First-principles data

Task: estimate the r2SCAN with HSE06 band edges result for interstitial Si in rhombohedral LaAlO3 (R-3c) (remark: r2SCAN misplaces the host's 4f levels; a lower state may be missing; a charge may not be stable; the host's gap may be too narrow).
Answer: (3+/2+) defect level above the top of the valence band 3.35 eV and (3+/2+) defect level below the bottom of the conduction band 1.97 eV

Task: estimate the binary-encounter-Bethe (BEB) theory on G0W0 levels//ωB97X-D3(BJ) result for gaseous RhH(CO) (name: carbonylhydridorhodium) (remark: not checked against measurements).
Answer: total electron-impact ionization cross section at 8 eV 0.0145 Å², total electron-impact ionization cross section at 10 eV 0.536 Å², total electron-impact ionization cross section at 12 eV 1.40 Å², total electron-impact ionization cross section at 15 eV 2.74 Å², total electron-impact ionization cross section at 20 eV 4.94 Å² and total electron-impact ionization cross section at 30 eV 7.88 Å²

Task: estimate the RPBE//r2SCAN+rVV10 result for the reaction N2H4 → NHNH2* + H* (dissociative adsorption) on clean (111) surface of Al (1.10 nm² cell) (remark: not checked against measurements).
Answer: adsorption energy prior to reaction, negative for binding -0.37 eV and E_rxn (product vs. separated reactants) -0.32 eV

Task: estimate the r2SCAN+rVV10 result for the reaction Ti(NMe2)3* → Ti(NMe2)2* + NMe2* (further dissociation; following Ti(NMe2)4 → Ti(NMe2)3* + NMe2*; the grafted Ti is bonded to three N of the surface) on bare β-Si3N4(0001) (1.50 nm² cell) (remark: the initial surface has a lower form).
Answer: highest occupied orbital energy E_HOMO of the unreacted slab (vacuum level at zero) -4.24 eV and slab LUMO energy relative to vacuum before the reaction step -3.13 eV

Q: What does r2SCAN-D4//ωB97X-D3(BJ) give for the gas-phase ligand exchange Cu(P(CH3)3)(acac) + Si2H6 → CuH(P(CH3)3) + CH3C(O)CHC(CH3)OSiH2SiH3 (acac: acetylacetonate) (remark: not checked against measurements)?
A: The reaction enthalpy ΔHr (298 K) is 102.4 kJ/mol.

Q: What does PBE0-D3(BJ)//ωB97X-D3(BJ) give for the VCl₃ + rearranged NiPr₂⁺ + 2e⁻ channel in the electron ionization of gas-phase VCl₃(NiPr₂) (remark: not checked against measurements)?
A: The thermochemical threshold Eth(0 K) is 7.39 eV.

Task: estimate the HISS result for the •Si≡O3 defect near the SiO₂/Si(110) interface (4.3 Å into the amorphous SiO2 from interface 2, total charge 0, reaction: Si• + H2O → Si-OH + H) (remark: one path at one site in one model; an end point may not be fully relaxed; the path dips below its start; not checked against measurements).
Answer: energy change of the reaction (products minus reactants) -0.55 eV

Q: What does r²SCAN give for an O atom (bonded to 3 Ga; to 1 In and 3 Ga without the defect; 2.89 Å from the defect) at an O vacancy (charge 0; the missing O was bonded to 3 Ga; nearest metals Ga at 1.5 Å, Ga at 1.6 Å, Ga at 2.1 Å, Ga at 3.3 Å and Ga at 3.4 Å) in amorphous InGaO_x (In/Ga = 1/5) (remark: such values missed their lab check; a learned potential made the glass)?
A: The C_Q(¹⁷O) is 2.97 MHz and the EFG asymmetry parameter η is 0.11.

Q: What does RPBE//rev-vdW-DF2 give for the reaction HCOOH* → HCO* + OH* on Ir(211) precovered with 1.6 (Cp) per nm² (1.82 nm² cell) (remark: any barrier to entering the layer is left out)?
A: The apparent activation energy relative to the gas-phase reactant is 0.31 eV.

Task: estimate the r²SCAN result for an In atom (with a share of the trapped electrons; neighbours O at 2.15, 2.28, 2.28 and 2.30 Å; nearest metal In at 2.96 Å; 5.11 Å from the defect) at interstitial H (charge -1; as a hydroxyl; nearest metals Zn at 2.6 Å, Zn at 2.6 Å, In at 2.7 Å, In at 2.7 Å and Zn at 3.0 Å) in amorphous In-Zn oxide (In:Zn = 1:1) (remark: a learned potential made the glass; it may ionize in a larger cell; metals trap two of the electrons, and in HSE06 such forms are almost never as stable as charge +1; includes a lasting rearrangement of the glass).
Answer: increase in s-electron count within the atomic sphere relative to the same atom without the defect 0.09

Q: What does HSE06 on r2SCAN geometries give for an O atom (bonded to 2 In and 2 Zn; 3.42 Å from the defect) at an O vacancy holding one H (charge -1; as H on metal; the missing O was bonded to 1 In, 1 Ga and 2 Zn; nearest metals Ga at 2.0 Å, Zn at 2.1 Å, Zn at 2.1 Å, In at 2.5 Å and Ga at 3.3 Å) in amorphous In-Ga-Zn oxide (In:Ga:Zn = 3:1:2) (remark: such values missed their lab check; a learned potential made the glass; it may ionize in a larger cell; metals trap two of the electrons, and in HSE06 such forms are almost never as stable as charge +1; the sign means little, as η is near 1)?
A: The C_Q(¹⁷O) is -1.75 MHz.

Task: estimate the RPBE//r2SCAN+rVV10 result for a rearranged form of hydroxylated tetragonal SrTiO3(001), SrO-ended, with OH that bridge two Sr and lattice OH, after replacing 0.8 OH per nm² by Br (1.21 nm² cell).
Answer: change in vacuum level on surface modification, aligned to the potential in the slab interior 0.82 eV

Q: What does r2SCAN+rVV10 give for a vacuum-separated HfO₂ (111) slab containing 10 cation planes and constructed from the non-centrosymmetric orthorhombic structure (space group Pca2_1) (polar axis c, with 4 H2O taken up on each face and 1 × (H⁺ taken off on the positive face and H⁺ added on the negative face) per 45 Å² cell) (remark: not checked against measurements; the lowest empty level may be a vacuum state; some molecules are loosely bound and turn easily; sensitive to the arrangement of H; the k-mesh can miss a band edge)?
A: The electron affinity (EA) on the face with positive polarisation charge is 1.81 eV, the χ (P⁻ surface) is 0.48 eV and the computed E_gap (counting any surface states) is 4.35 eV.

Q: What does rev-vdW-DF2 give for a 3-atom Nb cluster on monolayer WS2 (lowest form found, unreacted with the surface) (remark: the same calculation in r2SCAN+rVV10 missed its lab check; the intact adatom is only metastable; a cluster changed between flat and heaped in this method)?
A: The per-atom dissociation energy of the supported cluster into isolated adatoms is 2.02 eV and the E_detach (one atom to an isolated adatom) is 3.31 eV.

Q: What does G0W0@ωB97X-D3(BJ)//ωB97X-D3(BJ) give for gaseous RhCl2 (name: rhodium dichloride) (remark: not checked against measurements)?
A: The EB of occupied level 7 (numbered from the HOMO, degenerate levels grouped) is 12.3 eV, the EB of occupied level 8 (numbered from the HOMO, degenerate levels grouped) is 12.5 eV, the EB of occupied level 9 (numbered from the HOMO, degenerate levels grouped) is 12.7 eV, the EB of occupied level 10 (numbered from the HOMO, degenerate levels grouped) is 14.3 eV, the EB of occupied level 11 (numbered from the HOMO, degenerate levels grouped) is 14.4 eV and the EB of occupied level 12 (numbered from the HOMO, degenerate levels grouped) is 15.5 eV.

Q: What does r2SCAN+rVV10 give for one H2 molecule on free-standing monolayer 1H-MoS2 with a vacancy of one Mo and three of its S neighbours (cut from the upper face) (chemisorbed) (remark: the defect has reconstructed, with an atom moved to another site; one such state, which may not be the lowest)?
A: The maximum atomic displacement in the sheet is 0.19 Å and the net spin magnetisation is 0.00 μ_B.

Task: estimate the r2SCAN+rVV10 result for the TiN/AlN/TiN stack in short circuit ((0001)-oriented wurtzite film, Ti-terminated (111) electrodes) (8 cation planes thick, rock-salt TiN strained to fit the film, abrupt single-domain model, with 2/3 N added for each outermost cation at its top interface, polarized toward the top interface, planes counted from the interface that the polarization points away from) (remark: not checked against measurements).
Answer: out-of-plane polar cation–anion displacement δz in cation plane 7 0.60 Å and out-of-plane polar cation–anion displacement δz in cation plane 8 0.61 Å

Task: estimate the HISS result for In on Hf's site near the interface of amorphous HfO2 on amorphous In2O3 (1.3 Å into the amorphous HfO2 from interface 1, at a site bonded to 6 O) (remark: one site in one model; a metastable level in HSE06; involves a charge at which the stack's own anions bond to each other; not converged with the cell's size; the same calculation in HSE06 missed its lab check).
Answer: +1/0 CTL referenced to the VBM of amorphous In₂O₃ 2.65 eV

Task: estimate the r2SCAN+rVV10 result for zinc blende GaN co-doped with 12.5% Ca and 12.5% Ge on the cation sites (stress-free, one quasi-random Ga36Ca6Ge6N48 cell).
Answer: CN_eff(N) 3.7 and average bond distance of N to its bonded neighbors 1.950 Å

Q: What does RPBE ΔSCF on r2SCAN+rVV10 geometries give for a C atom (in C3H9Si; bonded to 3 H and Si, and to Re of the surface) of the adsorbed product of the step SiMe3(NMe2) → SiMe3* + NMe2* on bare Re(0001) slab (coverage 0.95 per nm²) (remark: not checked against measurements; the product may have lower forms)?
A: The core-level C 1s binding-energy shift (relative to C bonded to 3 H and Si in gaseous SiMe3(NMe2), after adding the adsorbate-free surface's work function) is -1.10 eV.

Task: estimate the r²SCAN result for substitutional vanadium on the silicon site in sinoite (Si₂N₂O) (net spin 0 μB at charge +1 and 1 μB at charge 0) (remark: such values missed their lab check).
Answer: PL band width W(0 K) for electron capture by the +1 state 0.59 eV

Q: What does ωB97M-V//ωB97X-D3(BJ) give for the gas-phase dissociation ScCl2(OtBu)⁻ → ScCl2⁻ + OtBu (remark: not checked against measurements; unsure, as CCSD(T) disagrees)?
A: The energy of dissociation at 0 K is 4.80 eV.

Q: What does r2SCAN on r2SCAN+rVV10 geometries give for a Cl atom (in AlCl2; bonded to Al; accepting an H bond from O; one of 2 alike) of the adsorbed product of the step O-H* + AlCl3 → O-AlCl2* + HCl on hydroxylated hexagonal La₂O₃(0001) surface at a coverage of 10.0 OH nm⁻² (coverage 0.83 per nm²) (remark: one of several forms of this termination; the surface is metastable, as it has a lower form; the product may have lower forms; a little less sure, as it converged slowly)?
A: The Cl Bader charge (core-hole state, incl. hole charge) is 0.01 e and the screening electrons gained by the adsorbate with the core hole (Bader count, which overstates charge transfer) is 0.14.

Q: What does PBEsol on r2SCAN+rVV10 geometries give for a free-standing (101) film of 6 cation layers cut from anatase (I41/amd) TiO2 (2×1 cell, bare, doped with 2 N for O and 1 O vacancy per 39 Å² cell, dopants in the second cation layer) (remark: the same calculation in r2SCAN+rVV10 missed its lab check)?
A: The dopant segregation energy ΔE_seg from the middle of the film (negative when favoured) is 0.004 eV per N.

Q: What does HSE give for a phosphorus interstitial defect (Pᵢ) in α-Al₂O₃ (charge -1)?
A: The on-site IFC of P (softest axis) is 18.6 eV/Å², the P self-force constant in the principal direction of intermediate stiffness is 37.5 eV/Å² and the maximum principal value of the onsite force-constant tensor Φii of the phosphorus atom is 42.6 eV/Å².

Q: What does r²SCAN give for an ordered alloy with Cd on 1 of 16 W sites in W (Im-3m) (neutral W15Cd cell of symmetry Pm-3m)?
A: The average lattice constant a (per host unit cell) is 3.179 Å.

Task: estimate the TASK on r2SCAN geometries result for Zn₂SnO₄ (P₄₁₂₂) with 12.5% of the Sn sites occupied by W (1.5×10²¹ cm⁻³) (periodic array of neutral dopants, at the undoped r2SCAN lattice, no spin-orbit coupling) (remark: the same calculation in HSE06 missed its lab check; other states lie between the host-like edges).
Answer: computed bandgap shift upon doping, measured between the host-like band edges 0.153 eV

Task: estimate the rev-vdW-DF2 result for substitutional Ni at the Mo site 1.2 Å below the Si-terminated (101̄1) surface of hexagonal MoSi₂.
Answer: z(Ni) − z(top atoms of clean surface) -1.46 Å, Δr(Ni) relative to the lattice site 0.33 Å, d_min(Ni–Si) 2.34 Å, net Bader charge of Ni -0.41 e and largest shift in a host atom's position 0.86 Å

Task: estimate the HSE result for a chlorine interstitial defect (Clᵢ) in diamond cubic Si (charge 0, spin 1/2, about C2 symmetry, nucleus: Cl with 2 Si at 2.17 Å, part of the defect, 2.17 Å from the atom with the most spin) (remark: the cell is far too small for this state; sensitive to the k-mesh).
Answer: ³⁵Cl nuclear quadrupole coupling constant e²qQ/h -34.6 MHz, EFG asymmetry parameter η 0.59, Voronoi atomic spin population ρ 0.006 electrons, integrated s spin density inside the atomic PAW sphere 0.005 electrons and spin-up minus spin-down p occupation in the atom's PAW sphere -0.005 electrons

Task: estimate the r2SCAN on r2SCAN+rVV10 geometries result for a C atom (bonded to 3 H and C; one of 2 alike) of intact adsorbed AlMe2(OiPr) on pristine MgO(100) (coverage 0.71 per nm²).
Answer: initial-state Bader charge of C (no core hole) 0.03 e, C Bader charge (core-hole state, incl. hole charge) -1.10 e and screening electrons gained by the adsorbate with the core hole (Bader count, which overstates charge transfer) 0.09

Q: What does PBE0-D3(BJ)/SMD//B3LYP-D4 with no outer waters give for the aqueous conversion of [Mn(C2H4NO2)2(H2O)2] (distorted octahedral, sextet, ligand bound by 2 amine N and 2 carboxyl O) to [Mn(C2H4NO2)2(H2O)3] (octahedral, sextet, ligand bound by 1 amine N and 2 carboxyl O) (balanced by liquid water; ligand, in any protonation state: glycinate) (remark: not checked against measurements)?
A: The standard ΔG at 25 °C is 17.9 kJ/mol.

Q: What does DD-PBE0 on HSE06 geometries give for substitutional copper on the yttrium site (CuY) in bixbyite Y₂O₃ (charge 0, spin 1, on the Y site with 6 O at a mean 2.28 Å, about S6 symmetry, nucleus: Y with 6 O at 2.25 to 2.32 Å, 3.44 Å from the atom with the most spin, mean of 6 alike)?
A: The Voronoi atomic spin population ρ is -0.002 electrons.